Task: estimate the r2SCAN+U result for Rb4CuSi2O7 (space group P-1).
Answer: bulk modulus K 38 GPa

Q: What does r2SCAN give for orthorhombic Cu₆Th₅ (space group Cmmm)?
A: The bulk modulus K is 82 GPa.

Task: estimate the r2SCAN result for monoclinic Pd₃Te₄ (space group C2/m).
Answer: bulk modulus K 78 GPa

Q: What does r2SCAN+U give for Cs2Fe2ZrMo6O24 (space group P-1)?
A: The bulk modulus K is 29 GPa.

Q: What does r2SCAN give for orthorhombic Cd₅Ag₅La₂ (space group Pmmm)?
A: The bulk modulus K is 74 GPa.

Task: estimate the r2SCAN result for orthorhombic Gd₃Si₂O₈Br (space group Ima2).
Answer: bulk modulus K 105 GPa

Q: What does r2SCAN give for orthorhombic ordered Mg₀.₅Zn₀.₅S (space group Pna2₁)?
A: The bulk modulus K is 68 GPa.

Q: What does r2SCAN give for monoclinic Rh₇Ru₃ (space group C2/m)?
A: The bulk modulus K is 298 GPa.